DFT results

Within PBEsol, a 2D sheet of SnZnI4Br2 (remark: doubtful: the cell and its end members may not have kept one structure) is found to have a mixing enthalpy ΔH_mix with respect to ZnSnBr6 and ZnSnI6 in the same 2D structure of 4.386 meV per atom.
Within PET-OMAD-S (machine-learned potential), a sheet of ZnSnI2Br4 (remark: doubtful: the cell and its end members may not have kept one structure) is found to have a mixing enthalpy ΔH_mix with respect to ZnSnBr6 and ZnSnI6 in the same 2D structure of 4.124 meV per atom.